Formula & Space group & Case & Functional & Cd–As nearest-neighbour bond length for charge 0 [Å] & Displacement of Cd from the lattice site in charge state 0 [Å] \\
\hline
Al8SbAs7 & F-43m & Cd on Al's site, an ordered alloy, on the 16e site with 3 As + 1 Sb neighbours at a mean 2.49 Å & r2SCAN & 2.52 & 0.32 \\